Task: estimate the transition-state theory on optB88-vdW//r2SCAN+rVV10 (no better than guessing on published processes) result for the initial uptake of tetrakis(tert-butoxo)hafnium after the inhibitor butylphosphonic acid (100 Pa; a full layer wherever it stays) on bare Cu(111) versus amorphous SiO2 with 4.1 OH per nm² (precursor at 10 Pa) (remark: r2SCAN+rVV10 missed its lab check on sticking probabilities; first steps on ideal surfaces, not a film's selectivity; one patch of a glass that a learned potential made; the slab has a lower form; this approach missed its lab check on selectivity; uptake on Cu(111) is rough; uptake on SiO2 is rough).
Answer: log10 of the ratio of the uptake rate on Cu(111) to that on SiO2 at 150 °C -31.8, log10 of the ratio of the uptake rate on Cu(111) to that on SiO2 at 250 °C -25.2 and log10 of the ratio of the uptake rate on Cu(111) to that on SiO2 at 350 °C -20.7